Compound & Space group & Method & Result \\
\hline
LaSbTe & P4/nmm & r2SCAN+rVV10 & ⟨ε$_{2}$^inter⟩ (800–2500 nm) 8.9 \\
NbPdCu$_{4}$ & F$\bar{4}$3m, No. 216 & r²SCAN & bulk elastic modulus 190 GPa \\